DFT results

At the DFT-PBE level, GeSi3O8 [C2] shows a minimum distance from Ge to its nearest neighbors of 1.753 Å and a longest Ge–neighbour distance in the first coordination sphere of 1.756 Å.